Q: What does r2SCAN+rVV10 give for an antipolar o-HfO₂ (100) film (Pbca, freestanding, 6 cation layers thick) (Miller indices refer to a 10.0 × 5.2 × 5.0 Å cell, 1 O per 26 Å² cell on each surface replaced by 2 Cl each) (remark: not checked against measurements)?
A: The longitudinal surface stress along the 5.04 Å edge of the surface cell (negative if compressive) is -4.41 N/m, the surface stress ⊥ 5.04 Å cell edge (+ tensile, − compressive) is -2.06 N/m and the abs. shear surface stress (along the 5.04 Å cell axis) is 1.84 N/m.